Computed values

According to r2SCAN, the neutral V_Al defect (5-fold site) in Al₂O₃ in P6₃/mmc (supercell size: 40 atoms) has a net spin magnetization integrated over the cell of 3 μB and a maximum spin magnetic moment on a single atom of 0.459 μB.
At the LDA+U level, the Cl_F defect in CrF₄Sr in I4/mcm (sublattice concentration 1/16) shows a net spin magnetization integrated over the cell of 16 μB and a maximum spin magnetic moment on a single atom of 3.808 μB.
According to r2SCAN, O substituting for F in RbAgPtF6 in P312 (16.7% O) has a net spin magnetization integrated over the cell of 1 μB and a maximum spin magnetic moment on a single atom of 0.449 μB.
At the LDA level, the W_Sn defect in O₃SnSr in Imma (sublattice concentration 1/6) (remark: doubtful: the moment doesn't fit the electron count, so bands are partly filled on this k-mesh) shows a net spin magnetization integrated over the cell of 1.779 μB and a maximum spin magnetic moment on a single atom of 1.256 μB.
At the r2SCAN level, the neutral Cuᵢ defect in Br₆GeSbTl in P312 (supercell size: 27 atoms) shows a net spin magnetization integrated over the cell of 1 μB and a maximum spin magnetic moment on a single atom of 0.135 μB.
According to r2SCAN, a neutral Cl interstitial in WCl4 in C2/m (40-atom cell) has a net spin magnetization integrated over the cell of 1 μB and a maximum spin magnetic moment on a single atom of 0.278 μB.
At the PBEsol level, the In_Ca defect in BiCaIO₂ in I4mm (sublattice concentration 1/5) (remark: doubtful: the moment doesn't fit the electron count, so bands are partly filled on this k-mesh) shows a net spin magnetization integrated over the cell of 0.853 μB and a maximum spin magnetic moment on a single atom of 0.157 μB.
According to PBEsol, the Bi_Mn defect in F₃InMn in P-1 (sublattice concentration 1/6) (remark: not the ground state) has a net spin magnetization integrated over the cell of 24 μB and a maximum spin magnetic moment on a single atom of 4.258 μB.